Computed values

Within OFR2, LaAuSi (space group P6_3mc) is found to have an electronic density of states near the Fermi level (within about 0.2 eV) of 0.480 states/eV per atom.

Within PBEsol, Sr2Pt3Ge (space group R-3m) is found to have a formation enthalpy of -0.82 eV atom⁻¹.